When InPt2Y (space group P63/mmc) is calculated with DFT-r2SCAN, the enthalpy of formation is -1.1 eV/atom. When In6ReO12 (space group R-3) is calculated with DFT-r2SCAN, the enthalpy of formation is -1.8 eV/atom. When NaAlSe2 (space group I4/mcm) is calculated with DFT-r2SCAN, the enthalpy of formation is -1.2 eV/atom. We ran DFT-r2SCAN on Ba4LiPb12 (space group Im-3m) and found that its enthalpy of formation is -0.5 eV/atom. We ran DFT-r2SCAN on BeCd3S4 (space group I-42m) and found that its enthalpy of formation is -0.9 eV/atom. We ran DFT-r2SCAN on Mo4Nb (space group C2/m) and found that its enthalpy of formation is -0.1 eV/atom. We ran DFT-r2SCAN on Sr2SnO4 (space group Imma) and found that its enthalpy of formation is -2.5 eV/atom. We ran DFT-r2SCAN on AgO6SbTe (space group P-31c) and found that its enthalpy of formation is -1.1 eV/atom. When Cu2NiSc (space group R-3m) is calculated with DFT-r2SCAN, the enthalpy of formation is -0.2 eV/atom. When Ag6ZnSn (space group Amm2) is calculated with DFT-r2SCAN, the enthalpy of formation is 0.0 eV/atom. We ran DFT-r2SCAN on HgMg2S3 (space group Fdd2) and found that its enthalpy of formation is -1.2 eV/atom. We ran r²SCAN+rVV10 on CuNbO3 (space group C2/m) and found that its enthalpy of formation is -2.2 eV/atom. When Co4FePr (space group P-6m2) is calculated with DFT-r2SCAN, the enthalpy of formation is 0.0 eV/atom. When GeNiSr (space group Pnma) is calculated with DFT-r2SCAN, the enthalpy of formation is -0.6 eV/atom. When BiIn3S4 (space group Cc) is calculated with HSE06+D3, the enthalpy of formation is -0.5 eV/atom. We ran optB86b-vdW on Nb3S2 (space group I4/mmm) and found that its enthalpy of formation is -0.8 eV/atom.